Computed values

| crystal | space group | theory | formation enthalpy [eV atom⁻¹] |
|---|---|---|---|
| Li4SSe | #123 | MS2 | -1.4 |